First-principles data

[r2SCAN] monoclinic Ir2 Se3 Te3 V1 (Cm, no. 8): net moment = 0.21 μB per atom
[r2SCAN] CdCo2F6 (P-31m), (10-10) surface, 17.9 Å film (remark: doubtful: the cells may be in different spin or electronic states, so their differences needn't come from the stated change): surface energy = 0.85 J/m²